Computed values

At the HSE06+D3 level, In2Br4ICl [Cm] (in the Sc2Br4ICl lattice) shows a lowest q = 0 optical phonon frequency ν_opt (minus sign if imaginary) of 50.64 cm^-1. At the DFT (r2SCAN) level, Pb3CdSnS5 [R3m] shows a lowest q = 0 optical phonon frequency ν_opt (minus sign if imaginary) of 25.84 cm^-1.